Calculated properties

| Compound | System | Theory | Remark | Result |
|---|---|---|---|---|
| amorphous GeSe2 network | one He atom, at one supercell's bottleneck, with a closest He–Se contact of 2.67 Å and its centre 2.31 Å from the nearest atom of the empty host | r2SCAN on r2SCAN+rVV10 geometries | not checked against measurements; a learned potential made the glass | bottleneck energy of the easiest permeation path through the glass, relative to the permeant in vacuum 0.44 eV; ETS − E_min for diffusion (TS: highest point of the easiest path through the glass, min: lowest-energy site) 0.42 eV |
| macedonite (PbTiO3) | Pd interstitial, under the most favourable growth conditions for the dopant, Δμ_Pd = 0 eV relative to the elemental phase | r2SCAN with HSE06 band edges | a lower state may be missing; not checked against measurements | formation energy (charge +2, Fermi level at VBM) -0.59 eV; formation energy (charge +1, Fermi level at VBM) 1.40 eV; formation energy (charge 0, Fermi level at VBM) 3.42 eV; formation energy with the Fermi level at midgap 2.46 eV |
| reaction Ir(C2H4)2(acac)* → Ir(C2H4)(acac)* + C2H4* on Ir(211) precovered with 2.2 B per nm² | 1.82 nm² cell, acac: acetylacetonate | harmonic transition-state theory on r2SCAN+rVV10//rev-vdW-DF2 | the same calculation in rev-vdW-DF2 missed its lab check on clean surfaces' barriers; it may split as it lands; DFT didn't follow the whole path; may be too fast, as any rise to the separated fragments isn't counted | log10(kf/s⁻¹) at 200 °C 10.1; log10(kf/s⁻¹) at 300 °C 10.7; log10(kf/s⁻¹) at 400 °C 11.1 |
| (Mg, Si)-codoped Al0.75Sc0.25N in the rocksalt structure (2.08% and 2.08% of cation sites, respectively) | stress-free, Al34Sc12SiMgN48 SQS supercell, one configuration | r²SCAN | not checked against measurements | unit-cell dimension a 4.177 Å |
| amorphous In-Ga-Zn oxide (In:Ga:Zn = 3:1:2) | O atom (bonded to 1 In, 1 Ga and 2 Zn; to 1 In, 1 Ga and 1 Zn without the defect; 3.69 Å from the defect) at an O vacancy holding one H (charge -1; as H on metal; the missing O was bonded to 1 In and 2 Zn; nearest metals Zn at 1.8 Å, In at 1.9 Å, Zn at 1.9 Å, In at 3.1 Å and Ga at 3.5 Å) | r²SCAN | not checked against measurements; a learned potential made the glass; it may ionize in a larger cell; metals trap two of the electrons, and in HSE06 such forms are almost never as stable as charge +1; without the cell's charged background, about 0.2 eV higher per unit of positive charge; with the core hole its sign may differ | O 1s binding energy shift in the initial-state approximation, relative to the O mean in the pristine film -0.10 eV; defect-induced initial-state shift in the O 1s binding energy of the same atom -0.04 eV |
| hydroxylated rutile SnO2(110), with 4.7 terminal OH and 4.7 bridging OH per nm² | etch step *Sn + *OH + HF(g) → *Sn-F + H2O(g) (HF turning OH into H2O), in-plane cell area of 1.29 nm² | r2SCAN+rVV10 | sensitive to the slab's thickness | E_HOMO − E_vac of the slab before reaction -7.49 eV; pre-reaction lowest unoccupied energy level of the slab with respect to vacuum -5.20 eV; highest occupied energy level of the slab relative to vacuum after the reaction step and removal of any gaseous product -7.66 eV; lowest unoccupied eigenvalue of the reacted slab, referenced to the vacuum level, with no gas-phase products present -5.39 eV |
| gaseous InMe(vinyl) | name: methyl(vinyl)indium | binary-encounter-Bethe (BEB) theory on G0W0 levels//ωB97X-D3(BJ) | not checked against measurements | electron-impact total ionization cross section (TICS) at 8 eV 0.159 Å²; electron-impact total ionization cross section (TICS) at 10 eV 0.616 Å²; electron-impact total ionization cross section (TICS) at 12 eV 1.50 Å²; electron-impact total ionization cross section (TICS) at 15 eV 3.12 Å²; electron-impact total ionization cross section (TICS) at 20 eV 6.02 Å²; electron-impact total ionization cross section (TICS) at 30 eV 9.97 Å² |
| amorphous indium-zinc oxide (1:1 In:Zn) | O atom (neighbours Zn at 2.01 Å (which has 4 O), Zn at 2.04 Å (4 O), In at 2.13 Å (5 O), In at 2.15 Å (5 O); 3.94 Å from the defect) at an O vacancy holding one H (charge +1; as H on metal; the missing O was bonded to 3 In; nearest metals In at 1.9 Å, In at 2.3 Å, In at 2.6 Å, Zn at 3.3 Å and Zn at 3.3 Å) | r²SCAN | such values missed their lab check; a learned potential made the glass; includes a lasting rearrangement of the glass | oxygen-17 quadrupolar coupling C_Q 3.10 MHz; asymmetry parameter of the nuclear quadrupole interaction 0.53 |